- LiSbCr4O8 (space group Imm2): DFT (PBE) largest spin moment on one atom 2.693 μB
- TaSnTe4, sheet, +2% biaxial strain in its plane: PET-OMAD-S (machine-learned potential) energy relative to the unstrained cell 5.326 meV/atom, mean in-plane stress, positive in tension 0.910 N/m